Compound & Space group & Case & Functional & Remark & Result \\
\hline
BN (boron nitride) & F-43m, cubic & O interstitial & HSE06 & a lower state may be missing; this method missed its lab check & highest stable charge state 1 e \\
zincblende aluminum arsenide & - & C-on-Al substitution & HSE06 & this method missed its lab check & highest stable charge state 1 e; lowest stable charge state -1 e \\
diamond cubic Si & Fd-3m & interstitial W & HSE06 & a lower state may be missing; this method missed its lab check & highest stable charge state 1 e; lowest stable charge state 0.00 e \\
InAl7N8 & Cm, monoclinic & Bi-on-Al substitution, an ordered alloy, on the 2a site with 4 N neighbours at a mean 1.91 Å & r2SCAN with HSE06 band edges & - & highest stable charge state 2 e \\
zincblende GeSi & - & Ru-on-Ge substitution & r2SCAN with HSE06 band edges & a further charge may be stable & highest stable charge state 0.00 e; lowest stable charge state -1 e \\
Dy2O3 (dysprosium oxide) & Ia-3, cubic & P-on-O substitution & HSE06 & a further charge may be stable; not checked against measurements & highest stable charge state 5 e; lowest stable charge state -1 e \\
cubic gallium arsenide & - & Ta-on-Ga substitution & DD-RSH-CAM & a charge may not be stable & highest stable charge state 2 e \\
free-standing 2H-MoTe2 monolayer with an H interstitial inside the layer & - & - & HSE06 & - & most positive stable charge state 1 e; most negative stable charge state -1 e \\
rocksalt magnesium oxide & - & Na-on-Mg substitution & r2SCAN with HSE06 band edges & a further charge may be stable; this method missed its lab check & highest stable charge state 0.00 e; lowest stable charge state -1 e \\
tetragonal PbTiO3 & P4mm & W on Pb's site & r2SCAN with HSE06 band edges & a further charge may be stable & highest stable charge state 4 e; lowest stable charge state 1 e \\
ferroelectric orthorhombic hafnium oxide & - & P-on-O substitution, on the 4a site with 3 Hf + 1 O neighbours at a mean 2.21 Å & DD-RSH-CAM & this method missed its lab check & highest stable charge state 7 e; lowest stable charge state -1 e \\
GeSi3 & P-4m2, tetragonal & Ni-on-Si substitution, an ordered alloy, on the 1c site with 4 Si neighbours at a mean 2.36 Å & r2SCAN with HSE06 band edges & a further charge may be stable; this method missed its lab check & highest stable charge state 0.00 e; lowest stable charge state -1 e \\
3R-molybdenum disulfide & - & Ni interstitial & DD-RSH-CAM & a lower state may be missing; a further charge may be stable; this method missed its lab check & highest stable charge state 2 e; lowest stable charge state 0.00 e \\
B20 ruthenium monosilicide & - & As-on-Si substitution & r2SCAN with HSE06 band edges & a further charge may be stable; this method missed its lab check & highest stable charge state 1 e; lowest stable charge state 0.00 e \\
alpha-germanium & - & substitutional Ru & r2SCAN with HSE06 band edges & a further charge may be stable; this method missed its lab check & highest stable charge state 0.00 e; lowest stable charge state -1 e \\
wurtzite zinc oxide & - & Ar interstitial & HSE06 & a lower state may be missing; the carriers may be the host's own; this method missed its lab check & highest stable charge state 1 e; lowest stable charge state 0.00 e \\
β-gallium oxide & - & S-on-O substitution, on the 4i site with 3 Ga neighbours at a mean 1.91 Å & HSE06 & a further charge may be stable & highest stable charge state 6 e; lowest stable charge state 0.00 e \\
cubic diamond (carbon) & - & substitutional Cl & r2SCAN with HSE06 band edges & - & highest stable charge state 2 e \\
zinc-blende CdS & F-43m & Cl on S's site & HSE06 & this method missed its lab check & highest stable charge state 1 e; lowest stable charge state 0.00 e \\
anosovite-type tantalum(V) nitride & - & Ru-on-Ta substitution, on the 8f site with 6 N neighbours at a mean 2.09 Å & HSE06 & a further charge may be stable & highest stable charge state 3 e; lowest stable charge state -2 e \\
tetragonal BaTiO3 & P4mm & Co on Ba's site & DD-RSH-CAM & the perfect host is probably unstable at 0 K; the carriers may be the host's own; a charge may not be stable; a further charge may be stable; this method missed its lab check & highest stable charge state 3 e \\
HfZrO4 & P-1 & interstitial Li, an ordered alloy & HSE06 & a lower state may be missing; the carriers may be the host's own; a further charge may be stable; this method missed its lab check & highest stable charge state 1 e; lowest stable charge state 0.00 e \\
In3AlAs4 & P-43m, cubic & Zr-on-Al substitution, an ordered alloy & HSE06 & this method missed its lab check & highest stable charge state 1 e; lowest stable charge state 0.00 e \\
2H-tungsten diselenide & P63/mmc, hexagonal & Zn interstitial & DD-RSH-CAM & a further charge may be stable; a lower state may be missing; this method missed its lab check & highest stable charge state 2 e; lowest stable charge state 0.00 e \\
GeAsSe & Pnna, orthorhombic & H interstitial & HSE06 & a lower state may be missing & highest stable charge state 1 e; lowest stable charge state -1 e \\
wurtzite aluminum nitride & - & Fe-on-Al substitution & r2SCAN with HSE06 band edges & this method missed its lab check & highest stable charge state 2 e; lowest stable charge state -1 e \\
A-type lanthanum oxide & - & B interstitial & DD-RSH-CAM & a lower state may be missing; a further charge may be stable; this method missed its lab check & highest stable charge state 3 e; lowest stable charge state -3 e \\
sinoite (disilicon dinitride oxide) & - & Bi-on-Si substitution & DD-RSH-CAM & a further charge may be stable; this method missed its lab check & highest stable charge state 1 e \\
α-GeTe & R3m & interstitial Cr & DD-RSH-CAM & a lower state may be missing; a charge may not be stable; a further charge may be stable; this method missed its lab check & highest stable charge state 2 e \\
ZB indium phosphide & - & K-on-In substitution & HSE06 & a further charge may be stable & highest stable charge state 0.00 e; lowest stable charge state -2 e \\
tungstenite (tungsten disulfide) & P63/mmc, hexagonal & K-on-W substitution & HSE06 & - & highest stable charge state 0.00 e \\